transition-state theory on HSE06-D3(BJ)//r2SCAN+rVV10 with a ωB97M-V cluster correction gives the reaction O-WCl5* + H2O → O-WCl4(OH)* + HCl (co-reactant's ligand exchange; following O-H* + WCl6 → O-WCl5* + HCl; the grafted W is bonded to one O of the surface) on α-cristobalite SiO2(101) with 4.9 single silanols per nm² (1.63 nm² cell) (remark: r2SCAN+rVV10 missed its lab check on barriers) a log10 reaction rate (s⁻¹ per free site, from the gas, 1 Torr, 100 °C) of -6.1, a log10 reaction rate (s⁻¹ per free site, from the gas, 1 Torr, 200 °C) of -4.5, a log10 reaction rate (s⁻¹ per free site, from the gas, 1 Torr, 300 °C) of -3.4, a log10 reaction rate (s⁻¹ per free site, from the gas, 1 Torr, 400 °C) of -2.7, a lg(k/s⁻¹) for passage over the barrier from the adsorbed state at 100 °C of -4.7 and a lg(k/s⁻¹) for passage over the barrier from the adsorbed state at 200 °C of -1.1.

transition-state theory on RPBE//r2SCAN+rVV10 gives the reaction Cr(CO)6 → Cr(CO)5* + CO (neutral ligand's displacement) on beta-Si3N4 (0001) surface, 6.0 NH2/nm² + 6.0 NH/nm² (1.50 nm² cell) (remark: not checked against measurements) a base-10 logarithm of the per-site rate (s⁻¹, per free site) of barrier crossing from the gas at 1 Torr and 100 °C of -26.3, a base-10 logarithm of the per-site rate (s⁻¹, per free site) of barrier crossing from the gas at 1 Torr and 200 °C of -20.4, a base-10 logarithm of the per-site rate (s⁻¹, per free site) of barrier crossing from the gas at 1 Torr and 300 °C of -16.5 and a base-10 logarithm of the per-site rate (s⁻¹, per free site) of barrier crossing from the gas at 1 Torr and 400 °C of -13.8.

transition-state theory on rev-vdW-DF2//r2SCAN+rVV10 gives the reaction O-H* + BMe3 → O-BMe2* + CH4 (first ligand exchange) on α-Al2O3(0001) hydroxylated to 15.3 bridging OH/nm² (1.37 nm² cell) (remark: r2SCAN+rVV10 missed its lab check on barriers) a log10 reaction rate (s⁻¹ per free site, from the gas, 1 Torr, 100 °C) of -13.5, a log10 reaction rate (s⁻¹ per free site, from the gas, 1 Torr, 200 °C) of -10.9, a log10 reaction rate (s⁻¹ per free site, from the gas, 1 Torr, 300 °C) of -9.2, a log10 reaction rate (s⁻¹ per free site, from the gas, 1 Torr, 400 °C) of -8.0, a lg(k/s⁻¹) for passage over the barrier from the adsorbed state at 100 °C of -7.2 and a lg(k/s⁻¹) for passage over the barrier from the adsorbed state at 200 °C of -3.5.

transition-state theory on rev-vdW-DF2//r2SCAN+rVV10 gives the etch step (*Ge)(*GeH)Ge(OH)2 + H2O(g) → (*Ge)Ge(OH)3 + *GeH2 (H2O breaking the Ge-Ge chain bond; once the site has reacted with 1 H2O) on slab of Ge(110) whose top-layer atoms are each capped with one H (1.36 nm² cell) (remark: r2SCAN+rVV10 missed its lab check on barriers) a log10 reaction rate (s⁻¹ per free site, from gas, 1 Torr, 25 °C) of -16.4, a log10 reaction rate (s⁻¹ per free site, from gas, 1 Torr, 250 °C) of -8.4, a log10 reaction rate (s⁻¹ per free site, from gas, 1 Torr, 600 °C) of -4.1, a log10 of the rate constant in s⁻¹ for passage from the adsorbed state through the TS at 25 °C of -12.7, a log10 of the rate constant in s⁻¹ for passage from the adsorbed state through the TS at 250 °C of -2.0 and a log10 of the rate constant in s⁻¹ for passage from the adsorbed state through the TS at 600 °C of 3.7.

transition-state theory on rev-vdW-DF2//r2SCAN+rVV10 predicts that the reaction SiH2Cl2(g) → SiH2Cl* + Cl* (dissociative adsorption; SiH2Cl goes to the In adatom and Cl to the In rest atom) at an adatom and the nearest rest atom (bare In and bare In) on In-adatom-stabilized clean InN(0001)-(2×2) surface (1.30 nm² cell) (remark: r2SCAN+rVV10 missed its lab check on barriers; a lower path may exist; its electronic state is in doubt; the path was followed in a higher electronic state) has a base-10 logarithm of the per-site rate (s⁻¹, per free site) of barrier crossing from the gas at 1 Torr and 400 °C of 0.3, a base-10 logarithm of the per-site rate (s⁻¹, per free site) of barrier crossing from the gas at 1 Torr and 550 °C of 0.6, a base-10 logarithm of the per-site rate (s⁻¹, per free site) of barrier crossing from the gas at 1 Torr and 700 °C of 0.8, a common logarithm of the rate constant in s⁻¹ for the adsorbed reactant to cross the barrier at 400 °C of 8.2, a common logarithm of the rate constant in s⁻¹ for the adsorbed reactant to cross the barrier at 550 °C of 8.9 and a common logarithm of the rate constant in s⁻¹ for the adsorbed reactant to cross the barrier at 700 °C of 9.5.

transition-state theory on r2SCAN+rVV10 gives the reaction H2O → OH* + H* (dissociative adsorption) on bare Au(111) surface (1.16 nm² cell) (remark: this method missed its lab check on barriers) a base-10 logarithm of the per-site rate (s⁻¹, per free site) of barrier crossing from the gas at 1 Torr and 100 °C of -15.7, a base-10 logarithm of the per-site rate (s⁻¹, per free site) of barrier crossing from the gas at 1 Torr and 200 °C of -11.9, a base-10 logarithm of the per-site rate (s⁻¹, per free site) of barrier crossing from the gas at 1 Torr and 300 °C of -9.4, a base-10 logarithm of the per-site rate (s⁻¹, per free site) of barrier crossing from the gas at 1 Torr and 400 °C of -7.6, a common logarithm of the rate constant in s⁻¹ for the adsorbed reactant to cross the barrier at 100 °C of -10.7 and a common logarithm of the rate constant in s⁻¹ for the adsorbed reactant to cross the barrier at 200 °C of -6.1.

transition-state theory on RPBE//r2SCAN+rVV10 gives the etch step HF(g) → F (on 1 In) + H (on 1 P) (HF splitting its H-F bond, starting over In and P) on clean InP(110) (1.47 nm² cell) (remark: not checked against measurements) a log10 reaction rate (s⁻¹ per free site, from gas, 1 Torr, 600 °C) of 3.7, a log10 of the rate constant in s⁻¹ for passage from the adsorbed state through the TS at 25 °C of 9.8, a log10 of the rate constant in s⁻¹ for passage from the adsorbed state through the TS at 250 °C of 10.8 and a log10 of the rate constant in s⁻¹ for passage from the adsorbed state through the TS at 600 °C of 11.4.

transition-state theory on rev-vdW-DF2//r2SCAN+rVV10 predicts that the reaction Ga(CH3)3(g) + H* → Ga(CH3)2* + CH4(g) (exchange with a surface group; the two bonds swap partners) at a surface Ge atom next to Ge on H-covered Si(001)-2×1 (2.36 nm² cell) (remark: not checked against measurements) has a log10 reaction rate (s⁻¹ per free site, from the gas, 1 Torr, 400 °C) of -2.1, a log10 reaction rate (s⁻¹ per free site, from the gas, 1 Torr, 600 °C) of -1.3, a log10 reaction rate (s⁻¹ per free site, from the gas, 1 Torr, 800 °C) of -0.7, a log10 reaction rate (s⁻¹ per free site, from the gas, 1 Torr, 1000 °C) of -0.3, a lg(k/s⁻¹) for passage over the barrier from the adsorbed state at 400 °C of 5.9 and a lg(k/s⁻¹) for passage over the barrier from the adsorbed state at 600 °C of 7.2.